* AuO (space group C2/m): r2SCAN+D3(BJ) lattice constant b 3.067 Å, lattice constant c 6.227 Å, density 11.70 g/cm³, mean distance to the nearest neighbour 2.019 Å, β of the conventional cell 97.57 °, mean distance from Au to its 2 nearest neighbours 2.020 Å